Si-O bond breaking by acid hydrolysis (H3O⁺, aqueous) in the Si(OSiH3)(CH3)2-OSiH3 cluster model of a low-dielectric-constant organosilicate, 1 M etchant, 3 more waters treated explicitly, associative channel by ωB97M-V/SMD//B3LYP-D4 (remark: this method missed its lab check; in ωB97M-V/SMD it lies below a neighboring minimum, so is no barrier from that side; probably too high, as the hydronium must stay beside the bond) -> Gibbs energy of the second transition state relative to the separated reactants (Si-O breaks, 25 °C) 79.7 kJ/mol
Ir(111) at a terrace loading of 8.8 F/nm², etch step *IrF3 + *F → IrF4(g) (the Ir is an adatom, and takes F from the terrace), simulation cell with a 1.02 nm² cross-section parallel to the surface by RPBE//r²SCAN+rVV10 (remark: not checked against measurements; the open-shell product is less sure) -> reaction energy (to the separated products) 1.15 eV, desorption energy of the gaseous product 0.41 eV, desorption energy of the gaseous product (from its lowest adsorbed form found) 0.49 eV
amorphous HfO2 with 6.7 OH per nm², C atom (bonded to 2 H, C and S) of intact adsorbed EtSH, coverage 0.84 per nm² by r²SCAN ΔSCF on r²SCAN+rVV10 geometries (remark: its lab check passed, but had no case like this; one small patch, and a learned potential made the glass) -> core-level C 1s binding energy (from the vacuum level of the adsorbate-free surface, calibrated to one measured line) 290.41 eV
gaseous As(vinyl), name: vinylarsenic by CCSD(T)//ωB97X-D3(BJ) (remark: not checked against measurements) -> vertical ionization energy 8.38 eV, adiabatic ionization energy 8.32 eV, vertical electron affinity 0.95 eV, adiabatic electron affinity 1.04 eV, anion vertical detachment energy 1.05 eV
gas-phase elimination of atomic chlorine from ZrCl2Br⁺ yielding ZrClBr⁺ by ωB97M-V//ωB97X-D3(BJ) (remark: not checked against measurements) -> dissociation energy at 0 K 4.59 eV
Zn(N(CH3)2)(C2H5) adsorbed on W(110) by RPBE//rev-vdW-DF2 (remark: the same calculation in rev-vdW-DF2 missed its lab check on binding energies; some starts fell apart, so it may be short-lived) -> harmonic free energy of adsorption at 10 Pa (200 °C) 0.00 eV, harmonic free energy of adsorption at 10 Pa (300 °C) 0.28 eV, harmonic free energy of adsorption at 10 Pa (400 °C) 0.56 eV
Si-Si scission by HF(aq) (Si model cluster: SiH(SiH3)2-SiH3), microsolvated by 3 additional H2O, c(etchant) = 1 mol/L, direct path without an adduct by ωB97M-V/SMD//B3LYP-D4 (remark: this method missed its lab check) -> electronic energy of the reactant complex relative to the separated reactants -18.6 kJ/mol, electronic energy of the transition state relative to the separated reactants (Si-F forms, Si-Si breaks and 3 H transfers) 80.9 kJ/mol, electronic energy of the product complex relative to the separated reactants -80.4 kJ/mol
RhAl (#221), N_i defect, in equilibrium with NH3 and H2 at 1 bar each, compound phases excluded by PBEsol on rescaled r²SCAN geometries (remark: not checked against measurements) -> log10 of the solubility in N atoms per host atom (100 °C) -46.6, log10 of the solubility in N atoms per host atom (400 °C) -25.1, log10 of the solubility in N atoms per host atom (800 °C) -14.9